Relaxed structures from a DFT study of one N2 molecule in amorphous La2Si2O7

They can include metastable forms, forms that only their symmetry keeps from distorting, and reference structures, such as a clean host or a free molecule. Many lattices were held, and may come from another functional. Learned potentials proposed many of the starting structures, and made any amorphous part.

A cell of the film with one added N2 (20 La, 2 N, 70 O and 20 Si atoms), relaxed in r2SCAN+rVV10:
112
Lattice="11.6534 -0.298 -0.0912 -0.302 11.5676 0.1782 -0.0929 0.1776 11.7196" pbc="T T T"
O 10.629 2.712 0.021
O 0.979 4.792 0.107
La 6.486 5.557 0.139
O 1.145 7.394 0.133
O 4.78 3.512 0.33
O 1.439 2.24 0.517
La 8.265 2.061 0.736
La 9.279 8.558 0.746
Si 0.391 3.419 0.811
N 5.959 10.496 0.764
O 10.73 6.011 1.217
O 9.851 10.985 1.183
O 5.521 7.829 1.336
La 3.121 7.401 1.526
O 3.433 11.349 1.6
O 6.134 1.554 1.706
Si 5.395 2.975 1.712
N 5.972 10.727 1.849
O 6.636 4.007 1.992
O 7.613 6.53 2.125
O 0.222 3.814 2.411
O 7.703 9.074 2.421
Si 9.977 -0.075 2.546
O 3.777 5.513 2.515
Si 6.648 7.82 2.505
O 10.979 1.223 2.723
O 8.461 0.445 2.763
O 9.179 3.145 2.795
Si 10.972 6.441 2.787
O 10.331 7.94 2.866
O 4.407 2.973 3.019
O 2.761 9.195 3.03
Si 2.983 10.806 3.048
Si 10.683 2.769 3.192
O 0.889 6.902 3.322
O 1.48 11.405 3.288
Si 4.054 4.473 3.693
La 7.854 4.846 3.788
O 10.302 5.417 3.831
O 10.2 10.435 3.811
La 6.424 0.761 4.049
O 6.214 7.799 4.07
La 0.534 9.401 4.131
O 3.949 11.347 4.209
La 1.783 1.672 4.503
O 2.712 4.059 4.551
O 11.172 2.809 4.746
O 5.267 4.901 4.68
La 8.57 8.966 4.672
La 0.802 5.222 5.181
O 7.15 2.529 5.521
O 8.205 6.723 5.628
O 8.031 11.158 5.653
O 10.601 8.453 5.767
O 3.42 1.664 5.965
O 0.963 10.947 5.968
O 8.761 4.324 6.187
La 5.715 6.962 6.258
O 1.232 7.609 6.397
O 5.644 11.154 6.357
O 3.366 6.117 6.452
La 9.609 1.443 6.584
O 10.71 6.011 6.625
O 3.665 8.698 6.639
Si 9.056 5.854 6.69
Si 7.383 3.521 6.805
Si 11.338 7.528 6.828
O 0.599 1.51 6.907
La 3.996 3.699 6.904
Si 7.069 10.694 6.904
La 3.432 11.081 6.936
O 6.258 4.612 7.124
Si 2.75 7.466 7.067
O 1.546 3.919 7.164
O 7.286 9.107 7.173
Si 0.26 11.405 7.381
O 10.348 10.938 7.633
Si 0.664 2.828 7.945
O 7.911 0.074 7.964
O 8.053 2.755 8.035
O 10.768 2.974 7.972
O 8.664 6.159 8.209
O 11.245 8.052 8.305
O 1.325 10.944 8.509
O 4.452 2 8.685
O 5.192 7.152 8.703
O 2.583 7.326 8.725
La 8.981 8.513 9.031
O 4.699 10.855 9.062
O 3.674 4.88 9.153
O 1.142 2.304 9.389
Si 3.892 6.451 9.406
Si 5.017 0.767 9.542
Si 7.895 0.226 9.615
La 9.445 4.169 9.6
O 6.533 0.997 10.142
La 1.038 9.146 10.093
O 9.104 1.11 10.198
O 10.711 6.078 10.339
O 7.591 10.248 10.28
La 5.531 8.925 10.433
La 2.998 3.129 10.606
O 10.492 9.467 10.628
O 3.955 0.746 10.811
La 11.366 0.506 10.894
O 7.643 7.656 10.9
O 4.086 6.806 10.98
O 7.827 4.103 11.158
O 3.39 9.613 11.418
O 1.323 11.107 11.55
Si -0.015 6.362 11.72
Si 2.905 11.11 11.832

A cell of the film with one added N2 (20 La, 2 N, 70 O and 20 Si atoms), relaxed in r2SCAN+rVV10:
112
Lattice="11.6534 -0.298 -0.0912 -0.302 11.5676 0.1782 -0.0929 0.1776 11.7196" pbc="T T T"
La 6.341 5.45 0.091
O 4.746 3.425 0.295
O 1.008 4.777 0.307
O 1.371 2.207 0.459
La 9.049 8.281 0.745
La 8.307 2 0.784
Si 0.325 3.367 0.832
O 10.747 6.131 1.145
O 10.335 0.372 1.183
O 5.321 8.016 1.285
N 0.858 9.412 1.38
N -0.238 9.627 1.421
La 3.016 7.417 1.521
O 6.079 1.414 1.647
O 3.502 11.032 1.593
Si 5.373 2.85 1.659
O 6.605 3.897 1.956
O 7.352 6.569 2.039
O 7.541 9.137 2.261
O 3.807 5.505 2.409
Si 6.453 7.923 2.438
O 0.166 3.482 2.46
Si 9.965 0.158 2.749
O 8.358 0.336 2.813
Si 10.923 6.336 2.776
O 9.074 3.095 2.899
O 4.384 2.941 2.973
O 10.016 7.639 3.074
Si 3.07 10.669 3.114
O 0.807 6.95 3.314
O 2.756 9.075 3.263
O 1.613 11.391 3.337
Si 10.592 3.087 3.486
O 10.184 10.315 3.516
Si 4.057 4.471 3.605
O 10.426 5.034 3.611
O 10.681 1.303 3.71
La 7.696 4.858 3.744
La 6.416 0.808 4.026
O 6.109 7.906 4.024
La 0.494 9.424 4.214
O 4.12 11.18 4.208
La 1.677 1.76 4.428
O 2.718 4.109 4.49
La 8.477 9.008 4.545
O 5.26 4.935 4.595
O 11.276 3.162 4.992
La 0.958 5.362 5.301
O 7.091 2.671 5.369
O 8.139 6.756 5.519
O 8.066 11.167 5.668
O 3.414 1.704 5.833
O 10.493 8.621 5.838
O 0.911 11.021 5.92
O 8.732 4.392 6.152
La 5.674 7.043 6.25
O 3.254 6.188 6.406
O 1.17 7.778 6.443
La 9.675 1.472 6.471
O 10.653 6.127 6.489
O 5.697 11.388 6.463
Si 9.002 5.935 6.618
Si 7.362 3.549 6.717
O 3.668 8.747 6.658
Si 11.242 7.635 6.836
O 0.653 1.577 6.88
La 3.994 3.689 6.865
Si 7.079 10.734 6.907
La 3.458 11.148 6.872
O 6.236 4.631 7.097
Si 2.707 7.551 7.079
O 7.165 9.117 7.08
O 1.579 3.985 7.239
Si 0.297 11.477 7.367
O 10.408 11.039 7.705
O 8.018 2.679 7.883
Si 0.648 2.879 7.937
O 8.038 -0.082 8.04
O 10.744 2.98 7.969
O 8.626 6.282 8.13
O 11.128 8.049 8.348
O 1.392 10.941 8.428
O 4.324 1.951 8.64
O 5.133 7.18 8.682
O 2.535 7.347 8.723
La 8.881 8.636 8.996
O 3.665 4.881 9.129
O 4.65 10.843 9.057
O 1.104 2.316 9.374
Si 3.845 6.457 9.389
Si 4.975 0.763 9.51
La 9.328 4.149 9.556
Si 7.849 0.216 9.655
O 6.498 1.063 10.022
La 0.971 9.211 10.05
O 9.039 1.12 10.243
O 10.739 5.869 10.294
La 5.431 8.931 10.48
O 7.453 10.28 10.452
La 2.948 3.11 10.577
O 10.342 9.424 10.671
La 11.322 0.621 10.822
O 7.548 7.591 10.848
O 4.038 0.751 10.876
O 4.05 6.778 10.969
O 7.741 4.08 11.14
O 3.263 9.583 11.28
O 1.365 11.273 11.394
O 10.5 3.037 11.64
O 1.107 7.472 11.635
Si 0.012 6.289 11.66
Si 2.916 11.095 11.786

A cell of the film with one added N2 (20 La, 2 N, 70 O and 20 Si atoms), relaxed in r2SCAN+rVV10:
112
Lattice="11.6534 -0.298 -0.0912 -0.302 11.5676 0.1782 -0.0929 0.1776 11.7196" pbc="T T T"
La 6.484 5.462 0.092
O 1.199 7.38 0.161
O 4.832 3.415 0.3
O 1.131 4.768 0.294
O 1.462 2.186 0.462
La 8.415 2.044 0.79
Si 0.426 3.353 0.829
La 9.362 8.176 0.806
N 6.006 10.459 0.829
N 6.885 11.136 0.783
O 10.361 0.443 1.171
O 10.824 5.951 1.245
O 5.537 7.788 1.284
La 3.175 7.357 1.514
O 3.569 11.244 1.58
O 6.192 1.483 1.734
Si 5.447 2.892 1.688
O 6.661 3.957 1.974
O 7.624 6.463 2.056
O 7.757 8.999 2.279
Si 6.676 7.78 2.432
O 0.234 3.468 2.456
O 3.873 5.466 2.472
Si 10.02 0.143 2.728
O 8.416 0.305 2.853
O 9.158 3.072 2.948
Si 11.077 6.241 2.851
O 4.449 2.924 2.994
O 2.754 9.141 3.005
Si 3.105 10.736 3.042
O 10.254 7.616 3.086
O 10.262 10.25 3.341
O 1.644 11.423 3.317
O 0.963 6.834 3.377
Si 10.688 3.051 3.512
O 10.759 1.251 3.715
Si 4.126 4.433 3.657
O 10.525 4.986 3.717
La 7.782 4.824 3.797
O 6.282 7.774 4.008
La 6.464 0.803 4.07
La 0.566 9.407 4.069
O 4.164 11.123 4.176
La 1.753 1.736 4.472
O 2.798 4.064 4.548
O 5.343 4.868 4.643
La 8.603 8.986 4.555
O 11.404 3.086 5.007
La 1.058 5.312 5.396
O 7.207 2.602 5.503
O 8.271 6.745 5.556
O 8.157 11.139 5.622
O 3.556 1.646 5.806
O 10.642 8.61 5.772
O 0.989 10.944 5.913
O 8.856 4.374 6.171
La 5.794 7.007 6.267
O 3.359 6.137 6.434
O 1.299 7.76 6.447
O 5.753 11.223 6.389
La 9.755 1.463 6.48
O 10.775 6.138 6.527
Si 9.131 5.917 6.648
O 3.813 8.682 6.646
Si 7.486 3.563 6.796
Si 11.373 7.661 6.817
La 3.508 11.082 6.847
O 0.755 1.498 6.898
La 4.122 3.637 6.862
Si 7.183 10.71 6.87
O 6.353 4.659 7.105
Si 2.824 7.515 7.084
O 7.339 9.109 7.12
O 1.72 3.885 7.292
Si 0.356 11.391 7.363
O 10.453 10.993 7.672
O 8.067 0.103 7.896
Si 0.765 2.785 7.97
O 8.148 2.776 8.007
O 10.874 2.943 7.978
O 8.749 6.231 8.166
O 11.24 8.096 8.324
O 1.429 10.86 8.452
O 4.375 1.914 8.598
O 5.261 7.138 8.706
O 2.655 7.322 8.731
La 8.983 8.576 9.043
O 4.675 10.788 9.026
O 3.787 4.848 9.129
O 1.193 2.21 9.41
Si 3.957 6.42 9.391
Si 7.909 0.254 9.534
Si 4.997 0.712 9.468
La 9.503 4.159 9.585
O 6.524 1.03 9.958
La 1.046 9.144 10.125
O 7.52 10.252 10.133
O 9.101 1.086 10.219
O 10.865 5.995 10.361
La 5.536 8.904 10.441
La 3.032 3.099 10.577
O 3.997 0.706 10.791
O 10.461 9.427 10.78
La 11.393 0.537 10.857
O 7.727 7.622 10.914
O 4.122 6.757 10.97
O 7.88 4.097 11.141
O 3.386 9.565 11.366
O 10.608 3.058 11.62
O 1.357 11.09 11.576
Si 0.11 6.289 11.757
Si 2.95 11.069 11.82

A cell of the film with one added N2 (20 La, 2 N, 70 O and 20 Si atoms), relaxed in r2SCAN+rVV10:
112
Lattice="11.8269 -0.1896 -0.4347 -0.1991 11.0832 0.3887 -0.4164 0.3654 11.9932" pbc="T T T"
La 5.665 4.328 0.056
O 5.341 -0.026 0.24
O 10.242 5.592 0.306
O 0.604 3.956 0.834
O 4.798 6.613 0.899
Si 2.226 4.304 1.231
La 11.204 1.086 1.313
La 7.396 9.97 1.298
O 8.653 0.979 1.674
O 6.45 2.621 1.759
O 9.833 8.118 1.764
O 2.873 2.951 1.858
O 6.969 7.721 1.972
La 4.318 1.139 2.127
La 8.705 6.008 2.137
O 0.966 8.882 2.123
Si 5.669 6.832 2.26
O 1.618 0.501 2.501
Si 7.847 2.139 2.483
O 2.056 5.291 2.529
O 8.958 3.43 2.593
O 6.155 5.321 2.589
O 5.759 10.176 3.034
O 10.76 10.316 3.025
O 11.475 2.539 3.12
Si 9.924 8.905 3.187
O 3.242 9.839 3.164
Si 1.547 9.994 3.157
O 10.783 5.179 3.289
O 4.676 7.604 3.274
Si 10.347 3.622 3.544
O 8.448 9.426 3.615
La 0.948 6.924 3.716
Si 4.652 9.173 3.659
O 7.454 1.745 4.012
O 4.321 2.163 4.116
La 2.135 3.089 4.284
O 10.686 7.962 4.286
La 5.844 3.884 4.615
O 8.371 6.25 4.693
O 1.205 9.506 4.67
O 9.933 3.514 5.092
O 4.873 9.331 5.245
La 7.039 10.488 5.184
O 3.635 4.602 5.307
O 2.659 7.12 5.544
O 1.089 5.137 5.64
La 11.03 10.224 5.598
La 10.499 5.668 5.994
O 6.07 6.007 6.028
Si 7.55 6.706 6.021
Si 2.602 5.594 6.1
La 2.86 9.353 6.338
O 11.548 1.292 6.423
O 7.325 8.296 6.401
O 8.961 10.911 6.362
O 2.22 2.325 6.582
O 7.178 3.336 6.558
La 9.313 2.007 6.817
Si 1.251 1.241 7.311
O 8.474 6.145 7.302
O 10.488 8.784 7.34
O 1.214 10.713 7.368
O 3.02 5.483 7.694
O 3.868 11.056 7.663
O 10.456 3.949 7.808
O 6.563 11.079 7.849
Si 5.359 0.543 7.983
O 5.356 2.221 8.01
Si 6.563 3.358 8.027
La 5.091 6.901 7.985
La 8.375 9.457 8.332
O -0.057 6.766 8.389
O 3.148 8.303 8.425
Si 11.122 7.927 8.554
La 3.113 3.251 8.693
O 5.977 4.687 8.716
O 9.535 0.354 8.85
O 1.773 1.346 8.86
O 7.837 2.832 8.992
Si 11.404 3.691 9.081
O 1.128 4.28 9.438
O 6.948 7.721 9.371
O 11.334 2.128 9.539
O 4.932 0.273 9.587
La 8.439 5.642 9.642
O 9.856 7.678 9.588
La 2.428 10.177 9.666
La 1.857 6.591 9.929
O 0.405 8.89 9.903
Si 10.314 0.987 10.082
O 10.64 4.606 10.254
O 4.399 6.557 10.374
Si 7.868 2.525 10.642
O 4.525 2.639 10.826
Si 5.237 1.186 10.927
O 6.881 1.275 10.919
O 9.332 1.954 11.044
Si 6.973 8.034 10.988
O 7.476 3.916 11.296
O 2.858 8.523 11.31
O 8.101 9.138 11.327
N 2.115 0.944 11.441
O 5.54 8.766 11.378
Si 4.239 7.766 11.473
O 10.741 11.059 11.567
Si 11.154 5.326 11.663
O 7.119 6.555 11.652
O 0.293 6.767 11.778
La 10.762 8.599 11.756
N 1.387 1.635 11.922
O 2.677 5.064 11.919

A cell of the film with one added N2 (20 La, 2 N, 70 O and 20 Si atoms), relaxed in r2SCAN+rVV10:
112
Lattice="11.8269 -0.1896 -0.4347 -0.1991 11.0832 0.3887 -0.4164 0.3654 11.9932" pbc="T T T"
O 4.728 -0.043 -0.149
La 5.853 4.306 0.091
O 10.61 5.879 0.615
O 3.558 3.743 0.75
O 0.743 4.067 0.768
O 4.799 6.558 0.859
N 1.778 8.438 1.022
La 7.574 9.961 1.219
La 11.475 0.981 1.278
O 9.768 8.761 1.431
Si 2.162 3.793 1.578
O 6.478 2.601 1.663
O 8.648 0.93 1.773
La 4.242 1.351 1.832
O 7.027 7.723 1.799
N 2.228 7.795 1.81
O 1.943 2.241 2.078
O 1.037 10.637 2.115
Si 5.71 6.898 2.194
La 8.897 6.193 2.334
Si 7.836 2.143 2.475
O 8.918 3.449 2.617
O 6.203 5.422 2.644
O 5.788 10.34 2.825
O 2.125 4.771 2.874
Si 9.967 9.025 3.04
O 4.726 7.817 3.105
O 11.366 2.339 3.214
O 3.278 10.13 3.176
O 10.807 10.383 3.31
O 10.806 4.996 3.455
Si 4.688 9.384 3.539
Si 1.637 10.291 3.548
Si 10.283 3.457 3.609
O 10.614 7.649 3.614
O 8.46 9.326 3.557
O 4.272 2.338 3.835
La 0.988 6.586 3.883
O 7.351 1.839 4.001
O 1.749 0.324 4.346
O 1.301 8.902 4.321
La 2.092 2.776 4.585
La 5.814 3.911 4.585
O 8.414 6.262 4.672
La 7.102 10.579 5.014
O 4.895 9.486 5.133
O 9.864 3.364 5.167
O 3.681 4.42 5.563
La 11.133 10.51 5.627
O 2.828 6.997 5.7
O 1.117 5.072 5.792
O 6.079 6.074 5.932
Si 7.548 6.78 5.945
La 10.43 5.521 6.01
Si 2.652 5.477 6.232
O 7.333 8.373 6.258
La 2.833 9.389 6.257
O 9.001 11.02 6.25
O 7.229 3.403 6.595
La 9.22 1.968 6.935
O 2.235 2.327 6.938
O -0.249 1.532 7.12
O 6.819 0.186 7.219
O 8.463 6.236 7.224
O 10.44 8.866 7.156
O 3.91 11.028 7.547
Si 1.258 1.215 7.616
O 1.259 10.715 7.587
Si 5.385 0.633 7.777
O 5.221 2.304 7.804
O 2.993 5.442 7.846
La 5.043 6.851 7.879
Si 6.496 3.334 8.006
O 10.251 4.088 8.009
O -0.077 6.868 8.147
La 8.313 9.461 8.178
Si 11.099 8.017 8.352
O 3.211 8.351 8.35
O 6.049 4.709 8.704
O 9.574 0.277 8.787
La 3.063 3.292 8.923
O 7.622 2.593 9.03
O 1.781 1.29 9.175
Si 11.279 3.787 9.232
O 6.891 7.686 9.191
O 5.13 0.32 9.394
O 9.838 7.7 9.387
La 8.396 5.577 9.471
O 11.217 2.207 9.57
O 0.997 4.394 9.563
La 1.789 6.738 9.637
O 0.393 8.933 9.726
La 2.594 10.208 9.732
Si 10.308 0.945 10.035
O 10.52 4.661 10.449
O 4.284 6.328 10.37
Si 7.791 2.398 10.688
O 4.673 2.705 10.652
Si 5.151 1.166 10.802
Si 6.969 8.012 10.803
O 9.228 1.734 11.034
O 8.049 9.188 11.034
O 6.759 1.218 11.182
O 2.868 8.389 11.169
O 5.496 8.635 11.21
O 7.57 3.858 11.265
Si 4.231 7.609 11.381
La 10.602 8.673 11.447
O 10.858 11.035 11.424
O 7.264 6.564 11.476
O 0.368 6.82 11.534
Si 11.278 5.466 11.701

A cell of the film with one added N2 (20 La, 2 N, 70 O and 20 Si atoms), relaxed in r2SCAN+rVV10:
112
Lattice="11.8269 -0.1896 -0.4347 -0.1991 11.0832 0.3887 -0.4164 0.3654 11.9932" pbc="T T T"
La 5.864 4.256 0.061
O 4.601 10.991 0.255
O 10.585 5.81 0.547
O 3.563 3.707 0.697
O 0.742 4.008 0.737
O 4.82 6.507 0.835
La 11.524 0.953 1.238
La 7.583 9.916 1.207
O 9.767 8.651 1.417
Si 2.177 3.772 1.538
N 1.494 8.012 1.476
N 2.604 8.113 1.46
O 6.482 2.541 1.631
O 8.659 0.883 1.74
La 4.244 1.289 1.821
O 7.032 7.682 1.793
O 1.964 2.23 2.068
O 1.14 10.644 2.068
Si 5.722 6.841 2.177
La 8.903 6.142 2.297
Si 7.844 2.092 2.442
O 8.923 3.403 2.583
O 6.226 5.363 2.609
O 2.146 4.783 2.808
O 5.811 10.259 2.832
Si 9.994 8.967 3.013
O 4.741 7.733 3.121
O 11.372 2.291 3.179
O 3.313 10.081 3.237
O 10.864 10.316 3.232
O 10.822 4.95 3.406
O 8.501 9.311 3.542
Si 1.656 10.265 3.527
Si 10.291 3.413 3.569
O 10.628 7.6 3.623
Si 4.718 9.304 3.556
O 4.283 2.297 3.813
La 0.992 6.563 3.845
O 7.361 1.79 3.97
O 1.746 0.301 4.322
O 1.3 8.875 4.29
La 2.099 2.752 4.553
La 5.83 3.866 4.558
O 8.424 6.207 4.642
La 7.12 10.533 5.003
O 9.876 3.326 5.129
O 4.941 9.392 5.15
O 3.691 4.393 5.517
La 11.143 10.463 5.58
O 2.822 6.964 5.66
O 1.126 5.031 5.751
O 6.094 6.034 5.911
Si 7.569 6.728 5.922
La 10.448 5.478 5.974
Si 2.66 5.443 6.193
O 7.376 8.323 6.237
La 2.848 9.351 6.221
O 9.022 10.98 6.224
O 7.239 3.354 6.562
La 9.243 1.929 6.903
O 2.261 2.279 6.899
O -0.226 1.487 7.074
O 10.459 8.832 7.136
O 6.837 0.134 7.209
O 8.48 6.171 7.199
O 1.273 10.665 7.549
O 3.928 10.981 7.524
Si 1.279 1.168 7.573
Si 5.402 0.581 7.763
O 5.246 2.252 7.791
O 3.005 5.401 7.806
La 5.056 6.812 7.851
Si 6.517 3.291 7.979
O 10.29 4.021 7.961
O -0.067 6.823 8.12
La 8.333 9.419 8.16
Si 11.113 7.973 8.327
O 3.218 8.306 8.318
O 6.058 4.664 8.674
O 9.59 0.24 8.761
La 3.09 3.245 8.888
O 7.656 2.567 8.999
O 1.806 1.24 9.131
Si 11.308 3.725 9.19
O 6.901 7.644 9.165
O 5.134 0.268 9.379
O 9.85 7.651 9.36
O 11.257 2.147 9.547
O 1.025 4.34 9.529
La 8.409 5.535 9.453
La 1.8 6.686 9.608
O 0.405 8.884 9.708
La 2.605 10.155 9.69
Si 10.33 0.896 10.011
O 4.281 6.287 10.343
O 10.538 4.601 10.398
O 4.687 2.65 10.63
Si 7.822 2.361 10.657
Si 5.183 1.117 10.786
Si 6.966 7.968 10.779
O 9.264 1.71 11.006
O 8.052 9.138 11.017
O 6.797 1.172 11.134
O 7.588 3.817 11.239
O 2.857 8.339 11.154
O 5.491 8.591 11.18
Si 4.228 7.564 11.361
La 10.609 8.602 11.435
O 10.861 10.974 11.406
O 7.254 6.518 11.452
O 0.379 6.759 11.505
Si 11.279 5.404 11.66

A cell of the film (20 La, 70 O and 20 Si atoms), relaxed in r2SCAN+rVV10:
110
Lattice="11.8269 -0.1896 -0.4347 -0.1991 11.0832 0.3887 -0.4164 0.3654 11.9932" pbc="T T T"
La 5.876 4.28 0.142
O 0.954 4.199 0.656
O 3.649 3.566 0.795
O 10.848 5.883 0.833
O 4.832 6.557 1.05
La 7.696 9.962 1.273
La 11.622 0.993 1.392
Si 2.274 3.883 1.571
O 9.708 8.541 1.551
O 6.452 2.551 1.71
O 0.964 8.529 1.768
O 8.669 0.916 1.852
O 7.132 7.687 1.901
La 4.034 1.206 1.972
O 1.838 2.457 2.243
La 8.905 6.095 2.324
Si 5.849 6.819 2.325
O 3.437 9.441 2.382
Si 7.798 2.101 2.526
O 1.609 11.099 2.515
O 8.898 3.395 2.724
O 6.371 5.323 2.666
Si 1.813 9.52 2.73
O 5.862 10.201 2.737
O 2.324 4.948 2.787
Si 10.069 8.942 3.093
O 11.076 10.224 3.111
La 0.852 6.675 3.405
Si 4.702 9.235 3.366
O 11.24 2.132 3.479
O 10.889 4.854 3.468
O 5.039 7.644 3.459
Si 10.236 3.384 3.749
O 10.687 7.602 3.783
O 8.723 9.503 3.811
O 4.141 2.328 3.94
O 7.287 1.792 4.049
O 1.661 8.884 4.225
La 2.083 3.123 4.603
La 5.84 3.876 4.657
O 8.416 6.356 4.671
O 4.522 9.865 4.843
La 6.946 10.562 5.076
O 9.798 3.475 5.298
O 3.708 4.54 5.534
La 10.783 10.667 5.495
O 1.276 5.534 5.641
La 10.506 5.696 5.957
O 6.149 5.966 6.026
Si 7.536 6.804 5.969
O 3.41 7.152 6.061
Si 2.792 5.683 6.244
O 7.146 8.379 6.292
La 2.785 9.393 6.326
O 8.786 11.11 6.377
O 11.395 1.382 6.727
O 7.184 3.378 6.687
O 1.142 11.041 6.849
O 1.997 2.574 6.893
La 9.182 2.056 7.091
O 6.63 0.129 7.208
O 8.545 6.383 7.223
O 10.427 9.048 7.18
Si 1.138 1.281 7.408
O 3.713 11.117 7.669
Si 5.257 0.671 7.814
O 5.127 2.354 7.816
O 2.97 5.414 7.881
La 5.048 6.882 7.952
Si 6.431 3.343 8.095
O 10.211 4.209 8.104
O -0.044 7.042 8.119
La 8.272 9.507 8.259
Si 11.115 8.177 8.356
O 3.239 8.457 8.558
O 6.104 4.762 8.767
O 9.601 0.249 8.909
O 1.686 1.151 8.946
La 2.908 3.286 8.943
O 7.512 2.525 9.114
Si 11.223 3.852 9.318
O 6.891 7.723 9.29
O 5.133 0.386 9.448
O 9.876 7.82 9.404
La 8.412 5.661 9.462
O 0.939 4.458 9.633
O 11.148 2.265 9.651
La 1.811 6.83 9.653
O 0.444 9.101 9.69
La 2.652 10.255 9.987
Si 10.298 0.965 10.15
O 4.723 2.852 10.533
O 4.226 6.341 10.538
O 10.476 4.692 10.575
Si 5.073 1.303 10.814
Si 7.727 2.389 10.774
Si 6.96 8.041 10.908
O 9.147 1.682 11.111
O 8.002 9.258 11.116
O 6.644 1.267 11.334
O 7.588 3.873 11.313
O 5.468 8.612 11.349
O 0.29 6.92 11.433
O 2.803 8.392 11.412
O 7.352 6.6 11.559
Si 4.177 7.61 11.574
La 10.748 8.699 11.572
O 10.917 11.141 11.593
O 3.993 0.574 11.724
Si -0.478 5.72 12.146

A cell of the film with one added N2 (20 La, 2 N, 70 O and 20 Si atoms), relaxed in r2SCAN+rVV10:
112
Lattice="11.8146 0.2902 0.0813 0.3112 12.132 0.1225 0.0809 0.1179 11.0929" pbc="T T T"
Si 0.493 2.491 0.067
O 7.033 2.554 0.165
O 4.003 8.581 0.241
O 6.633 8.284 0.373
La 8.547 6.866 0.56
Si 5.233 7.482 0.568
O 10.074 8.771 0.721
O 10.906 11.252 0.67
O 11.148 1.904 0.841
La 3.42 3.091 1.035
Si 3.574 10.006 1.006
O 1.049 3.566 1.134
O 4.918 10.844 1.268
La 0.638 5.833 1.437
O 7.896 11.696 1.409
Si 6.998 3.28 1.664
O 7.414 4.861 1.654
La 0.89 11.915 1.91
O 5.511 2.829 2.142
O 3.19 5.201 2.191
O 5.074 7.186 2.173
O 2.837 9.655 2.437
La 5.721 0.342 2.6
O 2.943 1.153 2.575
O 8.096 2.522 2.603
La 9.638 10.352 2.608
O 1.339 7.449 2.726
O 8.376 7.802 2.813
Si 4.205 6.091 3.049
O 12.026 10.113 3.049
O 10.73 5.817 3.179
Si 1.521 8.925 3.244
O 10.379 12.374 3.32
O 6.774 9.944 3.426
N 0.822 2.919 3.749
O 5.356 5.18 3.84
La 7.875 5.598 3.907
Si 7.561 8.651 3.94
Si 2.772 0.41 4.02
N 11.627 2.753 3.953
O 3.626 7.007 4.229
O 1.648 11.807 4.189
O 4.38 11.576 4.322
La 4.63 9.193 4.395
La 9.105 1.622 4.547
O 6.759 0.597 4.629
Si 10.924 5.876 4.786
O 6.663 7.628 4.768
O 2.034 8.998 4.794
O 8.834 9.312 4.853
O 4.552 3.128 5.171
O 2.689 1.398 5.337
O 10.776 7.478 5.279
Si 5.286 4.561 5.366
O 9.65 5.018 5.384
O 0.548 5.171 5.36
O 6.861 4.345 5.713
Si 9.721 8.492 5.954
Si 6.404 0.527 6.202
Si 3.824 2.147 6.212
La 2.366 6.817 6.163
La 0.937 10.518 6.254
O 4.446 5.401 6.445
O 10.829 12.302 6.572
O 4.964 1.087 6.737
O 4.642 9.234 6.728
O 7.75 1.206 6.811
O 10.362 2.7 6.846
O 8.726 7.574 6.843
O 10.446 9.54 6.921
O 6.68 11.079 6.882
La 0.693 3.562 7.182
O 1.231 8.372 7.42
O 3.092 2.754 7.506
Si 10.875 1.322 7.576
La 8.427 3.986 7.563
Si 5.686 9.967 7.684
O 0.632 1.241 7.78
La 9.055 11.324 7.917
O 2.324 10.988 7.972
O 1.303 5.571 8.127
Si 7.838 7.584 8.225
O 10.475 5.208 8.314
O 7.141 6.144 8.289
O 6.897 8.953 8.255
O 3.377 6.916 8.645
La 11.26 7.581 8.682
O 6.45 3.198 8.758
La 5.059 5.145 8.802
O 10.014 0.886 8.872
La 2.873 0.633 8.976
O 5.045 10.662 9.002
La 2.485 9.152 9.266
Si 2.254 5.978 9.404
O 8.914 7.77 9.416
O 7.089 0.686 9.626
O 11.702 9.694 9.73
Si 10.477 4.589 9.832
Si 6.287 2.076 9.917
O 9.209 3.626 9.934
O 11.865 3.671 9.88
O 2.953 4.715 10.105
O 9.184 10.636 10.093
O 4.732 1.86 10.337
O 1.331 6.965 10.314
O 1.827 1.637 10.83
O 5.326 6.275 10.802
Si 10.579 10.105 10.798
La 6.816 10.652 10.784
O 10.614 5.811 10.897
La 9.158 1.232 11.117
O 2.573 10.855 11.151
